Computed values

clean Mo(110) was studied in RPBE on r2SCAN+rVV10 geometries, where its electron work function equals 4.45 eV.
Within r2SCAN+rVV10//rev-vdW-DF2, the (101) surface of PtSi in Pnma (outer planes as cut: Pt/Pt/Si/Si at depths of 0.0/0.1/0.2/0.9 Å, axes: 5.7 × 3.6 × 6.0 Å) (remark: not checked against measurements) is found to have an electron work function of 5.13 eV. Experimentally, PtSi (Pnma) has a work function of 5.4 eV (approximate mid-value of reported values).